| crystal | symmetry | case | method | remark | result |
|---|---|---|---|---|---|
| α-quartz silica | P3221 | Ge_Si-H_i pair, charge 0, spin 1/2, about C1 symmetry, nucleus: O with 2 Si at 1.61 to 1.62 Å, 3.25 Å from the atom with the most spin | DD-PBE0 on HSE06 geometries | this charge is never the stable one | isotropic hyperfine interaction with the oxygen-17 nucleus -6.98 MHz; ¹⁷O anisotropic HFCC A_aniso (A∥ = A_iso + 2A_aniso) -1.37 MHz; ¹⁷O quadrupolar coupling constant C_Q -5.48 MHz; spin density integrated over the atom's Voronoi cell 0.016 electrons |
| tetragonal (P42/nmc) Hf0.75Zr0.25O2 with Ga on 6.25% of the cation sites and compensating vacancies on 1.56% of the O sites | - | stress-free, one quasi-random Hf23Zr7Ga2O63 cell | PBEsol | the same calculation in r2SCAN+rVV10 missed its lab check; the tetragonal cell is distorted, and is tetragonal only on average; the cell is held, and may deform if free; functionals disagree widely; the atoms moved further after the cell was relaxed, which leaves some stress | mean static k value at fixed strain 31.2; smallest principal static relative permittivity, strain-clamped 20.5; intermediate principal static dielectric constant (strain-clamped) 31.4; largest eigenvalue of the static dielectric tensor at fixed strain 41.6 |
| clean W(110) surface | - | reaction [C4H10O3P]H* + Hf(NEtMe)4 → [C4H10O3P]Hf(NEtMe)3* + HNEtMe (Hf(NEtMe)4 = tetrakis(ethylmethylamido)hafnium) at a full inhibitor layer of butylphosphonic acid (bound by BuPO3H2 → PC4H10O3* + ½ H2; 5.4 per nm²), supercell area of 1.48 nm² | rev-vdW-DF2//r2SCAN+rVV10 | not checked against measurements; from a constrained structure, not a true saddle | TS energy relative to separated reactants 5.63 eV; activation barrier from the adsorbed state 6.25 eV |
| TiN(001)/a-Ta2O5/TiN(001) stack | - | O atom (bonded to 2 Ta at 1.93 to 2.17 Å and 1 Ti at 2.21 Å; 2.2 Å into the amorphous Ta2O5 from the electrode's outer plane) in a stack | LAK ΔSCF on r2SCAN geometries | atoms' shifts narrowly missed their lab check; one small model of the interface; the shift's zero is unsure by a few tenths of an eV | O 1s binding energy shift relative to the average in amorphous Ta2O5 at 3 to 5.5 Å from the metal 0.08 eV |
| wurtzite cadmium sulfide | - | point defect O_S | DD-RSH-CAM | a charge may not be stable | q_max (stable charge states) 2 e; minimum stable charge q_min 0.00 e |
| Mo adatom on free-standing O-doped 1H-MoTe2 monolayer (one upper-face Te replaced by O) | - | - | r2SCAN+rVV10 | this method missed its lab check | E_ads at the most favorable site, referenced to the isolated atom, positive for binding 3.91 eV; transition-state energy for penetration relative to the free atom -0.16 eV; most favourable site energy per Mo atom relative to bulk Mo 2.08 eV; E_f of the penetration transition state (μ_Mo = bulk Mo) 5.83 eV; ΔE at the most stable site, relative to an adatom on the defect-free sheet -2.87 eV; saddle-point energy for permeation through the sheet, relative to an adatom on the pristine sheet 0.88 eV |
| tetragonal (P42/nmc) Hf0.5Zr0.5O2 with Mo on 12.5% of the cation sites and compensating vacancies on 6.25% of the cation sites | - | stress-free, one quasi-random Zr14Hf12Mo4O64 cell | r2SCAN+rVV10 | not checked against measurements; the tetragonal cell is distorted, and is tetragonal only on average | polycrystalline bulk modulus in the Hill approximation 155 GPa; G_VRH 59 GPa |
| silicon (Si) | Fd-3m | coherent twin boundary with (111) as the twin plane, 2% in-plane biaxial compression, periodic images 35 Å apart | HSE06 on r2SCAN geometries | not checked against measurements | calculated band gap of the perfect crystal 0.950 eV |
| 3C-silicon carbide | - | point defect Ni_C, charge state +2, off-site Ni (interstitial–vacancy-like), free-carrier scattering neglected, defect concentration 1×10²⁰ cm⁻³ | PBEsol (partly with r2SCAN force constants) + T-matrix and Boltzmann transport | the same calculation in r2SCAN missed its lab check on dopants that give free carriers; the defect's scattering is probably a little low; may not be converged in the phonon mesh; from a small supercell, whose images affect the defect strongly | LTC at room temperature with the defect modelled solely by changes in interatomic force constants 187 W m-1 K-1 |
| polar orthorhombic (Pca21) Hf0.5Zr0.5O2 with Y on 3.12% of the cation sites, Ga on 3.12% of the cation sites and compensating vacancies on 1.56% of the O sites | - | stress-free, one quasi-random Hf15Zr15YGaO63 cell | PBEsol | not checked against measurements | ε_∞ (mean) 5.26 |
| an isolated pair of neutral Be and P atoms | - | lowest electronic state found, relative to the separate atoms | scalar-relativistic Hartree-Fock | not checked against measurements | interaction energy at a separation of 0.07 Å 7860.8 eV; interaction energy at a separation of 0.1 Å 4685.7 eV; interaction energy at a separation of 0.125 Å 3297.9 eV; interaction energy at a separation of 0.15 Å 2439.7 eV; interaction energy at a separation of 0.2 Å 1489.5 eV; interaction energy at a separation of 0.25 Å 1002.5 eV |
| Li2PtIn | F-43m | r2SCAN structure | HSE06 + Boltzmann transport with a constant relaxation time | the same calculation in r2SCAN missed its lab check on Hall coefficients for a constant mean free path; the mean Hall coefficient's sign depends on the scattering that is assumed | 295 K ordinary Hall coeff. (low field, − for electrons, + for holes) 0.783 ×10⁻¹⁰ m³/C |
| monoclinic hafnium oxide | - | point defect Ir_i, charge +1, atom: Hf with 7 O at 2.08 to 2.24 Å and 1 Ir at 2.54 Å, 2.5 Å from the defect | PBEsol ΔSCF on r2SCAN geometries | such values missed their lab check, which had only other elements; the frozen core may make Hf's shifts 10 to 20% too large | Hf 4f binding energy shift with respect to the pristine bulk -0.04 eV |
| c-boron phosphide | - | point defect Ni_B | r2SCAN with HSE06 band edges | such peaks were too low in GaN; this method missed its lab check on levels | emission peak energy for radiative hole capture in charge state -1 1.19 eV |
| clean SrO-terminated (001) surface of tetragonal SrTiO3 | - | etch step Br2(g) → Br (on 1 O and 2 Sr) + Br (on 2 Sr) (Br2 breaking its Br-Br bond), cell area 1.21 nm² | rev-vdW-DF2//r2SCAN+rVV10 | not checked against measurements | ΔE_rxn (separated reactants → product) -1.65 eV |
| NH2/H-terminated GaN(10-10), with one NH2 per surface Ga and one H per surface N | - | reaction NH2* + H2S → SH* + NH3 (surface group's replacement), surface supercell of 0.99 nm² | ωB97M-V//r2SCAN+rVV10 | not checked against measurements | binding energy before reaction (negative if bound) -0.34 eV; net reaction energy including product desorption, from separated reactants to separated products -0.41 eV; reaction energy at the most stable site found, from separated reactants to separated products -0.62 eV; ΔE_rxn from the separated reactants to the adsorbed products, prior to desorption -0.85 eV; E_des of the gaseous product 0.44 eV |
| hexafluoroacetylacetone (enol) adsorbed on bare Ni(111) | - | adsorbed as the whole molecule, 1.20 per square nanometre | r2SCAN+rVV10 | this method missed its lab check | binding energy to the surface (negative if bound) -2.06 eV |
| zinc-blende AlAs | F-43m | interstitial Cu, in the lowest form on its migration path | HSE06 | not checked against measurements | relaxation volume in charge state +1 with the Fermi level at the valence band maximum 6.3 Å^3; relaxation volume in charge state +1 with the Fermi level at the conduction band minimum 2.9 Å^3 |
| amorphous In-Ga-Zn oxide (In:Ga:Zn = 1:1:2) | - | O atom (bonded to 1 In, 1 Ga and 1 Zn at 1.78 to 2.10 Å), defect-free, quenched sample 5 | r2SCAN with semicore states | such values missed their lab check; a learned potential made the glass; the sign means little, as η is near 1 | ¹⁷O quadrupole coupling constant (C_Q) 4.11 MHz |
| C at the coincidence interface of Mo(110) with β-Si3N4(0001) | - | one solute atom per 1.05 nm², matched at 15:2 surface cells, rotated by 19.5°, Si3N4 strained by 3.6% and 1.5% | r2SCAN | not checked against measurements; an idealized interface, with no sites tried inside the Si3N4 | segregation energy from interstitial solution in bulk molybdenum to the energetically most favourable site (negative if bound) -1.68 eV |
| bond scission in a free Ru(CO)3(NH3) molecule to form Ru(CO)3 and NH3 | - | - | ωB97M-V//ωB97X-D3(BJ) | not checked against measurements | BDE at 0 K 1.38 eV |
| aqueous oxidation of the Si-Si bond of Si(SiH3)(NH2)(OH)-SiH3 (a cluster model of silicon with nitrogen) by HO2⁻ | - | with 3 extra water molecules treated explicitly, 1 mol L⁻¹ etchant, oxidation via a multistep mechanism | DLPNO-CCSD(T)/CBS//B3LYP-D4 plus ωB97M-V/SMD solvation | this method missed its lab check | G(reactant complex) − G(separated reactants) at 25 °C -5.5 kJ/mol; ΔG of TS1 for Si-O bond formation at 25 °C with respect to the separate reactants 24.9 kJ/mol; ΔG of the adduct intermediate with respect to the separate reactants at 25 °C 3.7 kJ/mol; ΔG(TS2) vs. separated reactants (Si–O formation, Si–Si and O–O scission, H transfer, 25 °C) 12.8 kJ/mol; Gibbs energy ΔG of the post-reactive complex relative to the reactants at infinite separation (25 °C) -560.4 kJ/mol |
| β-Ga2O3 | C2/m | S on O's site next to interstitial H, charge +1, at a 3-fold site of O, C1 symmetry, local vibrational mode: the 2nd highest of 2, a bend or wag of H across its bond to O | r2SCAN | the structure may be metastable in r2SCAN | harmonic wavenumber shift Δν for ¹⁸O-for-¹⁶O substitution at one oxygen atom 0.98 Å from the defect's hydrogen -2.5 cm^-1 |
| Ge3Y | Cmcm | r2SCAN-optimized geometry with lattice parameters c < a < b | PBEsol + Boltzmann transport with a constant relaxation time | the same calculation in r2SCAN missed its lab check on Hall coefficients for a constant mean free path; so anisotropic that a polycrystal's value can lie far from the mean | low-field Hall coefficient R_0 for H ∥ a at T = 295 K -1.54 ×10⁻¹⁰ m³/C; low-field ordinary Hall constant at 295 K for a field applied along the b direction (positive if hole-like) 0.246 ×10⁻¹⁰ m³/C; 295 K low-field ordinary Hall coefficient (B along c, electrons negative, holes positive) 2.32 ×10⁻¹⁰ m³/C; direction-averaged ordinary low-field Hall coefficient R_H at 295 K (negative for electrons) 0.342 ×10⁻¹⁰ m³/C |
| calcium fluoride (CaF2) | Fm-3m | glide on (111) with slip vector 1/2[1-10], interlayer distance across the slip plane: 1.57 Å | LDA on r2SCAN geometries | not checked against measurements | unstable stacking energy, atoms relaxed only perpendicular to the fault plane 1089 mJ/m² |
| HCHO(ads) on NbSi2(10-12) with Si termination | - | - | RPBE//rev-vdW-DF2 | the same calculation in rev-vdW-DF2 missed its lab check on binding energies; the surface itself rearranges | free energy of adsorption with harmonic vibrational contributions at 200 °C and 10 Pa 0.25 eV; free energy of adsorption with harmonic vibrational contributions at 300 °C and 10 Pa 0.51 eV; free energy of adsorption with harmonic vibrational contributions at 400 °C and 10 Pa 0.78 eV |
| hydrolysis of the Ge-H bond of Ge(SiH3)2(OH)-H (SiGe cluster model) in water | - | direct mechanism in pure water, no adduct, 3 extra explicit H2O | ωB97M-V/SMD//B3LYP-D4 | this method missed its lab check; ωB97M-V's barriers for Ge and SiGe are far above those from measured etch rates | Δ‡G at 25 °C (greatest increase from the reactants or any preceding local minimum) 165.7 kJ/mol; decadic logarithm of the Eyring–Polanyi rate per bond in s⁻¹ at 25 °C in neat water -16.2 |
| Co(CO)3(NO) adsorbed on OH-terminated amorphous Al2O3 (7.2 OH nm⁻²) | - | adsorbed as the whole molecule, 0.90 per square nanometre | RPBE-D3//r2SCAN+rVV10 | not checked against measurements; one small patch, and a learned potential made the glass; the surface is metastable, as it has a lower form | binding energy to the surface (negative if bound) -0.56 eV |
| interstitial O at the asymmetric 48.9° grain boundary (1 -4 0)/(-10 -2 7) (Σ51) in bcc Mo | - | site ranked 115 of 121 from the most stable by a learned potential, 0.81 solute atoms per nm² | PBEsol + Landauer transport | the same calculation in r2SCAN missed its lab check on pure metals' clean boundaries | increase in resistance-area product over the clean boundary 0.028 fΩ m²; resistance-area product 1.01 fΩ m²; electron reflection coefficient R (mean), (1 -4 0) side incidence 57.0 %; electron reflection coefficient R (mean), (-10 -2 7) side incidence 54.8 %; conductance per area from the Landauer formula 0.5530 ×10¹⁵ S/m² |
| clean RuAl(110) surface | - | F atom (bonded to Al of the surface) of reacted XeF2 (split into Xe (on Ru), F (on Al) and F (on Al and Ru)), coverage = 1.00/nm2 | r2SCAN ΔSCF on r2SCAN+rVV10 geometries | not checked against measurements; other products may be lower | F 1s BE shift (after adding the work function of the surface without adsorbates, reference: F attached to Xe in XeF2 vapor) -2.51 eV; F 1s XPS shift due to initial-state effects, relative to Xe-bound F in XeF2 vapor, after adding the work function of the surface without adsorbate 0.05 eV; core-hole screening part of the F 1s CLS relative to F bonded to Xe in an isolated XeF2 molecule, with the pre-adsorption surface work function added to the binding energy -2.56 eV |
| gas-phase dissociative electron attachment e⁻ + TiF4(NCMe) → TiF4⁻ + MeCN | - | NCMe: acetonitrile | B2GP-PLYP-D3(BJ)//ωB97X-D3(BJ) | not checked against measurements | thermochemical reaction threshold ΔE(0 K) -1.08 eV |
| amorphous mixed oxide of indium, gallium and zinc in the atomic proportions 4:1:1 | - | Zn atom (bonded to 4 O; 2.51 Å from the defect) at interstitial H (charge +1; as a hydroxyl; nearest metals Zn at 2.5 Å, In at 2.6 Å, Ga at 2.6 Å, In at 2.7 Å and In at 3.0 Å) | r2SCAN | not checked against measurements; a learned potential made the glass; without the cell's charged background, about 0.2 eV higher per unit of positive charge; with the core hole its sign may differ | initial-state contribution to the Zn 1s binding energy shift from the average over Zn atoms in the defect-free film 0.14 eV; initial-state Zn 1s core-level binding energy shift relative to the same atom in the defect-free structure -0.04 eV |